formula, space group, case, theory, remark, surface energy σ [J/m²]
ordered Mg0.5Zn0.5Pd, "P4/mmm, #123", "(110) surface, 4.2 Å film", vdW-DF3-opt1, doubtful: it includes the strain energy of another functional's geometry, 1.45
Pd2Au4In3, "C2/c, #15", "(001) surface, 7.6 Å film", r2SCAN meta-GGA, -, 0.81
CsCl2, "C2/m, #12", "(010) surface, 4.7 Å film", PET-OMat-S (machine-learned potential), -, 0.14
Ba6PdAg5, "Cmmm, #65", "(100) surface, 8.4 Å film", r2SCAN+D3(BJ)-ATM, -, 0.56
AgInSe2, Pna21, "(010) surface, 12.8 Å film", HSE06 hybrid DFT, -, 0.28
ordered In0.75Al0.25N, "R-3m, #166", "(11-20) surface, 6.4 Å film", PBEsol+D3, doubtful: it includes the strain energy of another functional's geometry, 2.04
SrCaAg3, Cmcm, "(001) surface, 9.3 Å film", r2SCAN+SOC, doubtful: it includes the strain energy of another functional's geometry, 0.75
Ir3Ni, "P-6m2, #187", "(11-20) surface, 8.1 Å film", DFT (PBEsol), -, 3.08
IrAuSn4, "P4/mmm, #123", "(101) surface, 11.3 Å film", r2SCAN+SOC, doubtful: it includes the strain energy of another functional's geometry, 0.53
LuScO3, "P63/mmc, #194", "(11-20) surface, 7.0 Å film", vdW-DF-cx, doubtful: it includes the strain energy of another functional's geometry, 1.53
MoPt6Ni5, "Immm, #71", "(001) surface, 11.4 Å film", r2SCAN meta-GGA, doubtful, 2.19
CoPTe, "P21/c, #14", "(010) surface, 11.5 Å film", mBEEF, doubtful: it includes the strain energy of another functional's geometry, 1.04
RhCo5Ni, "R3m, #160", "(11-20) surface, 5.0 Å film", r2SCAN meta-GGA, -, 2.42
MgScPd4Ga2, "R-3m, #166", "(10-10) surface, 5.1 Å film", r2SCAN meta-GGA, -, 1.29
CaLa4Zn5, "P4/mmm, #123", "(110) surface, 7.8 Å film", r2SCAN meta-GGA, -, 0.83
Mg6La2Ge3, "P-62m, #189", "(10-10) surface, 21.3 Å film", r2SCAN+SOC, doubtful: it includes the strain energy of another functional's geometry, 1.02
MgYZn, "P-62m, #189", "(10-10) surface, 19.3 Å film", vdW-DF-cx, doubtful: it includes the strain energy of another functional's geometry, 1.62
SrLaAgIn, "F-43m, #216", "(110) surface, 11.0 Å film", DFT (PBEsol), -, 0.67
Zr3Rh2PdAl3, "P-62m, #189", "(10-10) surface, 12.3 Å film", r2SCAN+SOC, doubtful: it includes the strain energy of another functional's geometry, 2.18
ZrRuRhGa, "F-43m, #216", "(110) surface, 8.8 Å film", DFT (PBEsol), -, 2.16
WMo3, Fm-3m, "(110) surface, 8.9 Å film", r2SCAN meta-GGA, -, 3.19
AgIn8, I4/mmm, "(100) surface, 14.7 Å film", r2SCAN+rVV10, doubtful: it includes the strain energy of another functional's geometry, 0.58
RuAl6Si2, P-62m, "(10-10) surface, 11.7 Å film", WC, doubtful: it includes the strain energy of another functional's geometry, 1.06
Y2AgSe, "Cmcm, #63", "(001) surface, 6.2 Å film", HSE06 hybrid DFT, doubtful: it includes the strain energy of another functional's geometry, 1.00